Calculated properties

r²SCAN+rVV10 gives Ag2BaSiSe4 (I-42m, no. 121) a ρ of 5.63 g/cm3, an energy relative to competing phases of -10 meV/atom and an E_coh per atom of 3.94 eV per atom. When Ag2BaSiSe4 (I-42m) is measured, the density is 5.631 g/cm³ (tetragonal, calculated from X-ray cell). r²SCAN predicts that wakefieldite (VYO4) has an ε∞ (r2SCAN) of 3.96. HSE06 predicts that GaBeSiN3 (Cc, no. 9) has a calculated Eg^dir of 5.77 eV. r²SCAN+rVV10 gives GaSc3O6 (P2_1/m, no. 11) a total magnetic moment per atom of 0.00 μ_B/atom. r²SCAN+D4 predicts that SbS (P-3m1) has a bulk modulus B0 of 31 GPa. r²SCAN+rVV10 predicts that Zr2Te (P4/nmm, no. 129) has a ρ of 7.01 g/cm3, an energy relative to competing phases of 86 meV/atom, an E_coh per atom of 5.51 eV per atom and a DOS at EF of 0.35 per eV per atom. r²SCAN gives Al3Zr2Si (P6_3/mmc, no. 194) a V/N of 16.9 Å^3/atom. HSE06 predicts that LaLuB2O6 (P2_1/m, no. 11) has a calculated Eg^dir of 6.13 eV. r²SCAN gives Ta2Co5Ni (Amm2) an energy relative to competing phases of 10 meV/atom and a DOS at EF of 0.34 per eV per atom. r²SCAN gives NbNiO4 (C2/m, no. 12) a heat of formation of -2.08 eV per atom. RPBE gives SnBa6O2 (001) (C2/m, no. 12) an adsorption energy of atomic nitrogen at the GGA-RPBE level of -0.29 eV. r²SCAN predicts that FeCo2Be (Fm-3m) has a bulk modulus B0 of 196 GPa. r²SCAN predicts that W9Sc7C16 (R-3m, no. 166) has a calculated electronic band gap of 0.00 eV. PBEsol predicts that Sc3C2 (010) (Fddd, no. 70) has a workfunction of 3.44 eV. r²SCAN gives NaC6 (P6/mmm, no. 191) a V/N of 10.4 Å^3/atom. HSE06 predicts that SiC2 (P4_12_12, no. 92) has a calculated electronic band gap of 3.17 eV.